Computed values

Na2Ti3O7 in P21/m was studied in DFT (r2SCAN), where its electronic dielectric permittivity ε<sub>el</sub> (r2SCAN meta-GGA) equals 4.18.
Within hybrid DFT (HSE06), monoclinic Ge1 H8 O16 Si3 Sr4 in P2, monoclinic is found to have a theoretical VBM–CBM gap of 6.45 eV.
Within DFT (r2SCAN), tetragonal O4 Pb1 Zr1 in I4<sub>1</sub>/a, tetragonal is found to have a ΔH<sub>f</sub> of -2.31 eV/atom.
The (001) surface plane of monoclinic Cu4 Ni9 V3 in P2<sub>1</sub>/m, monoclinic (slab: large) was studied in RPBE, where its RPBE adsorption energy of H equals -0.26 eV, its RPBE adsorption energy of S equals -0.99 eV and its ΔE_H* − ΔE_S* (RPBE) equals 0.73 eV.
Within DFT (PBEsol), cubic Ba7 K1 Nb4 O24 Sc4 in P-43m, cubic is found to have a V/N of 13.7 Å3/atom.
Within DFT (r2SCAN), KBa5BiZn3Ge5O21 in P21 is found to have a modulus of rigidity (G) of 31 GPa and a Young's modulus E of 81 GPa.
Within DFT (r2SCAN), orthorhombic Co4 La1 Zn1 in Cmmm, orthorhombic is found to have a magnetic moment per atom of 0.00 μB per atom.
Within DFT (PBEsol), hR24-tungsten triboride is found to have a bulk modulus B<sub>0</sub> of 301 GPa.
trigonal Hf1 N3 Nd2 in P-3m1, trigonal was studied in DFT (r2SCAN), where its modulus of rigidity (G) equals 122 GPa and its Young's modulus E equals 300 GPa.
Within DFT (r2SCAN), tetragonal ordered Zr<sub>0.5</sub>Ti<sub>0.5</sub>Al<sub>3</sub> in P4/mmm, tetragonal is found to have a crystallographic density D<sub>x</sub> of 3.77 g/cm^3, a signed distance to the hull of all other phases (positive above) of 27 meV/atom, a cohesive energy of 4.45 eV/atom and a density of states at the Fermi energy of 0.36 per eV per atom.
Within r2SCAN+rVV10, rhombohedral ordered Ba<sub>0.2</sub>Ca<sub>0.8</sub>Te in R-3m, rhombohedral is found to have a ΔH<sub>f</sub> of -1.94 eV/atom.
tetragonal Cl7 K3 Mg2 in I4/mmm, tetragonal was studied in r2SCAN+rVV10, where its V/N equals 25.5 Å3/atom.
Within DFT (r2SCAN), monoclinic N4 Ti5 in C2/c, monoclinic is found to have a ΔH<sub>f</sub> of -1.81 eV/atom.
Within DFT (r2SCAN), tetragonal Ag4 Cd1 O5 in I4/m, tetragonal is found to have a ΔH<sub>f</sub> of -0.27 eV/atom.
orthorhombic nickel(II) molybdate in Cmcm, orthorhombic was studied in r2SCAN+U+rVV10, where its modulus of rigidity (G) equals 47 GPa and its Young's modulus E equals 117 GPa.
Within DFT (r2SCAN), the (0001) surface plane of hexagonal N1 Os1 W2 in P6<sub>3</sub>/mmc, hexagonal is found to have a γ<sub>surf</sub> of 2.66 J m-2.
tetragonal Ag1 Hg1 in P4/nmm, tetragonal was studied in DFT (PBEsol), where its crystallographic density D<sub>x</sub> equals 13.41 g/cm^3, its signed distance to the hull of all other phases (positive above) equals 30 meV/atom and its density of states at the Fermi energy equals 0.26 per eV per atom.
monoclinic B2 Be2 O5 in C2, monoclinic was studied in hybrid DFT (HSE06), where its theoretical VBM–CBM gap equals 8.54 eV.
monoclinic Ba1 Pb1 S2 in C2/c, monoclinic was studied in HSE06 with spin-orbit coupling where it matters, at 300 K, where its HSE06 density-of-states hole mass m<sub>dh</sub> equals 1.06 m_0.
orthorhombic Gd7 Hf1 O32 Si1 V7 in Fmm2, orthorhombic was studied in hybrid DFT (HSE06), where its ΔH<sub>f</sub> equals -3.11 eV/atom.
monoclinic Ag1 Ba1 O4 P1 in P2<sub>1</sub>/c, monoclinic was studied in hybrid DFT (HSE06), where its theoretical minimum direct band gap equals 4.40 eV.
Within HSE06+D3, As15Te2S16Br15 in P1 is found to have a ΔH<sub>f</sub> of -0.27 eV/atom.
Within r2SCAN+rVV10, orthorhombic Ba1 Lu1 Se1 Sn2 Y1 in Pmmn, orthorhombic is found to have a modulus of rigidity (G) of 32 GPa and a Young's modulus E of 82 GPa.
Within DFT (r2SCAN), monoclinic K2 O3 Zn2 in P2<sub>1</sub>/c, monoclinic is found to have a V/N of 14.8 Å3/atom.